HSE06 on r2SCAN geometries predicts that an extra Ge atom in amorphous AlN (charge +1, Fermi level at mid-gap, mean over cells' lowest sites) (remark: not checked against measurements; a learned potential made the glass; charge or spin leaves the guest in some cells) has a solution energy referenced to the isolated Ge atom of -1.66 eV.